Calculated properties

r²SCAN+rVV10 gives an isolated Ta adatom at a close-packed step edge of W(110) (remark: the slab's magnetism may be an artefact) an energy at the step's foot relative to the terrace of -0.836 eV.
RPBE//rev-vdW-DF2 predicts that cyclo[CH2CH2CHCHCH] adsorbed on Si/Ti-terminated C54-TiSi2(131) (axes a < b < c) (remark: the same calculation in rev-vdW-DF2 missed its lab check) has a formation energy (against CH4(g) and H2(g)) of 5.78 eV.
PBE0-D3(BJ)//ωB97X-D3(BJ) predicts that the gas-phase dissociative electron attachment e⁻ + SiH3(OiPr) → SiH3 + OiPr⁻ (remark: not checked against measurements) has a thermochemical threshold energy at 0 K of 2.85 eV.
PBEsol + Landauer transport predicts that the interphase boundary between the (110) faces of bcc tantalum and CsCl-structure NiAl (listed from the bottom up, matched at 6:4 surface cells, each crystal's close-packed rows turned from the last one's by 16°) (remark: the same calculation in r2SCAN missed its lab check on sharp joins of pure metals; an idealized interface) has a specific resistance of 1.03 fΩ m², a mean electron reflection probability (incident from the lower Ta) of 68.3 %, a mean electron reflection probability (incident from the upper NiAl) of 46.3 % and a Landauer conductance per area of 0.5536 ×10¹⁵ S/m².